Calculated properties

PdCoSi4 [R-3m, No. 166], at a pressure of 1.5 GPa | DFT-r2SCAN | volume: 13.9 Å³/atom
ZrSnTe4 [P3m1, No. 156], (0001) biaxial strain, ε∥ = +1.6%, ε⊥ = 0 | PBE+D3(BJ) | average nearest-neighbor distance: 2.936 Å | shortest center-to-vertex distance in the Te coordination polyhedron: 2.920 Å | longest Te bond length in the first coordination shell: 2.958 Å
Sc2GaN3 [I4/mmm, No. 139], [001] axis strained uniaxially by -2.4% | PET-OMat-S (machine-learned potential) | lowest ω_opt(Γ) (< 0 if imaginary): -102.5 cm⁻¹
LiNbO3 [R3c, No. 161] | HSE06@PBE | calculated Eg: 5.49 eV; vs measured: band gap 4.0 eV (trigonal)
La2Ni7AlGe2 [P2/m, No. 10] | DFT-PBE | volume: 15.3 Å³/atom
Ga3AlP2Sb2 [Pmm2] | SevenNet-0 (machine-learned potential) | ΔEf: -0.26 eV per atom
TiSnS4 [I-4, No. 82], [001] axis strained uniaxially by -3% | DFT (LDA) | calculated minimum direct energy gap: 1.233 eV
Mg2GeSiO6 [R3, No. 146] | rigid-ion Morse (force field) | volume: 9.6 Å³/atom
CaAl2Si2-type BaCd2As2 | DFT-r2SCAN | elastic stiffness constant C33: 87.86 GPa | elastic stiffness constant C44: 26.18 GPa | Poisson's ratio νH in the Hill approximation: 0.255 | longitudinal sound velocity vl (polycrystalline): 3.843 km/s | transverse wave speed cT in a polycrystalline solid: 2.205 km/s | elastic Debye temperature θD: 240.8 K
ordered Mg0.5Cd0.5F2 [Cmmm, No. 65] | DFT-PBEsol | volume: 13.1 Å³/atom
BaSrZr2O6 [Cmcm, No. 63], +0.8% biaxial strain parallel to (001) | MACE-MPA-0 (machine-learned potential) | strain energy Es: 1.649 meV/atom | mean in-plane normal stress in the tension-positive convention: 2.211 GPa
chalcopyrite AgGaSe2 [I-42d, No. 122] | DFT-PBE (remark: doubtful: the gap is so narrow that the bands may be inverted) | electron effective mass: 0.04 m_e